Calculated properties

We ran ωB97M-V//PBE0-D3(BJ) on the gas-phase reaction SiH3(NMe2) + HF → SiH3F + HNMe2 (remark: not checked against measurements) and found that its reaction enthalpy at 298 K is -76.4 kJ/mol, its G(products) − G(reactants) at 298 K and 1 bar is -79 kJ/mol, its G(products) − G(reactants) at 500 K and 1 bar is -81 kJ/mol and its G(products) − G(reactants) at 700 K and 1 bar is -82 kJ/mol.
We ran r2SCAN-D4//PBE0-D3(BJ) on the gas-phase reaction ZnMe(NHiPr) → ZnHMe + HN=CMe2 (remark: not checked against measurements) and found that its reaction enthalpy at 298 K is 96.2 kJ/mol.
We ran r2SCAN-D4//ωB97X-D3(BJ) on the abstraction reaction WOCl4 + SiCl3 → WOCl3 + SiCl4 in the gas phase (remark: the same calculation in ωB97M-V missed its lab check on transition metals' reaction enthalpies; strong spin-orbit coupling is left out) and found that its enthalpy of reaction at 298 K is -136.8 kJ/mol.
We ran PW6B95-D3(BJ)//ωB97X-D3(BJ) on gas-phase ligand exchange between Ni(CH2CHCH2)Cp and BH3 to form NiHCp and BH2CH2CHCH2 (remark: not checked against measurements) and found that its enthalpy of reaction at 298 K is 72.5 kJ/mol.
When the gas-phase ligand exchange NiCl2 + Si2H6 → NiHCl + SiH3SiH2Cl is calculated with CCSD(T)//ωB97X-D3(BJ) (remark: not checked against measurements; a large T1 diagnostic), the enthalpy of reaction at 298 K is 64.8 kJ/mol.
When the vapor-phase conversion of InCl3 and BH3 into InHCl2 and BH2Cl by exchange of ligands is calculated with r2SCAN-D4//ωB97X-D3(BJ) (remark: not checked against measurements), the enthalpy of reaction at 298 K is -14.8 kJ/mol.
When the gas-phase reaction GeCl3(NEtMe) → GeHCl3 + MeN=CHMe is calculated with ωB97M-V//PBE0-D3(BJ) in PySCF (remark: not checked against measurements), the reaction enthalpy at 298 K is 101.8 kJ/mol.
We ran ωB97M-V//ωB97X-D3(BJ) on the insertion reaction HfI4 + SiCl2 → Hf(SiCl2I)I3 in the gas phase (remark: this method missed its lab check on transition metals' reaction enthalpies; the bond is only partly broken in the product) and found that its enthalpy of reaction at 298 K is -49.9 kJ/mol, its molar Gibbs energy change on reaction at 100 °C and a pressure of 1 bar is 10.2 kJ/mol, its molar Gibbs energy change on reaction at 200 °C and a pressure of 1 bar is 27.2 kJ/mol, its molar Gibbs energy change on reaction at 300 °C and a pressure of 1 bar is 44.1 kJ/mol and its molar Gibbs energy change on reaction at 400 °C and a pressure of 1 bar is 61.1 kJ/mol.
We ran r2SCAN-D4//ωB97X-D3(BJ) on the gas-phase protolysis ZnCl2 + CH3OH → Zn(CH3O)Cl + HCl and found that its enthalpy of reaction at 298 K is 89.9 kJ/mol.
When the gas-phase reaction Ru(EtCp)2 + C6H5OH → Ru(OC6H5)(EtCp) + EtCpH (second reactant: a molecular model of a phenolic hydroxyl; surface modeled: an oxidised carbon mask, or a resist; EtCpH: 1-ethylcyclopentadiene) is calculated with r2SCAN-D4//ωB97X-D3(BJ) (remark: not checked against measurements; the new group bends back onto the metal, which a surface may not allow), the enthalpy of reaction at 298 K is 206.9 kJ/mol.
When the gas-phase silylation reaction HfF4 + SiH2Cl2 → Hf(SiHCl2)F3 + HF is calculated with r2SCAN-D4//ωB97X-D3(BJ) (remark: not checked against measurements), the enthalpy of reaction at 298 K is 221.9 kJ/mol.
We ran r2SCAN-D4//ωB97X-D3(BJ) on the reaction of SiH3N(CH3)2 with HCOOH to form SiH3OCHO and HN(CH3)2 in the gas phase and found that its enthalpy of reaction at 298 K is -33.2 kJ/mol.